First-principles data

Q: What does HSE06 give for Ca6S5Se [C2/m] (4 GPa)?
A: The calculated smallest direct gap is 3.877 eV.

Q: What does PBEsol give for ordered AlAs0.2Sb0.8 [R3m] (applied [0001]–[11-20] shear of +0.75%)?
A: The calculated smallest direct gap is 0.411 eV.

Q: What does PBEsol give for RuPbTeO6 [P312] (+2% (0001) biaxial strain, out-of-plane dimension fixed)?
A: The largest spin moment on one atom is 1.203 μB, the energy relative to the unstrained cell is 11.37 meV/atom and the mean in-plane stress, positive in tension is 6.187 GPa.

Q: What does HSE06 give for ordered Al1.5Ga0.5Se3 [Cm]?
A: The energy of formation is -0.93 eV per atom.

Task: estimate the PET-OMat-S (machine-learned potential) result for Ag2V3 [I4/mmm].
Answer: lowest optical phonon at the zone centre (negative if imaginary) 85.32 cm⁻¹

Q: What does TASK give for N3Cl [Cmc21] (at 2 GPa)?
A: The calculated smallest direct gap is 2.914 eV.

Q: What does PBEsol give for GaMg2PN4 [Pmn2_1] (+0.8% isotropic strain within the (001) plane)?
A: The volume is 11.1 Å³ per atom.

Q: What does PBEsol give for BiAuCaBa [F-43m]?
A: The volume is 30.5 Å³ per atom.